PdNiMg₂Ge₂ (space group Ibam); r2SCAN meta-GGA; formation energy -0.39 eV per atom
Sn₅In₂Ir₅ (space group I4mm); r2SCAN meta-GGA; formation energy -0.26 eV per atom
Pd₃La₂Ge₄Si (space group P4̄m2); r2SCAN meta-GGA; formation energy -0.76 eV per atom
SrNiSe₂O₈ (space group R3̄); r²SCAN+U; formation energy -1.42 eV per atom
Al₄Sc₃Si₂ (space group P6̄2m); r2SCAN meta-GGA; formation energy -0.54 eV per atom
Tl₃KSb₂Se₆ (space group C2/m); r²SCAN+rVV10; formation energy -0.51 eV per atom
NpYCa₂O₆ (space group R3); r2SCAN meta-GGA; formation energy -3.46 eV per atom
Cs₂Ga₃As₅O₁₈ (space group C2/c); r2SCAN meta-GGA; formation energy -1.67 eV per atom
GaCo₂YC (space group Cmcm); r2SCAN meta-GGA; formation energy -0.35 eV per atom
BaZrAs₂O₈ (space group P3̄); r2SCAN meta-GGA; formation energy -2.38 eV per atom
CsSiP₂O₇F (space group P2₁); r2SCAN meta-GGA; formation energy -2.65 eV per atom
C8H20AlN3 (space group P-1); r²SCAN+rVV10; formation energy -0.13 eV per atom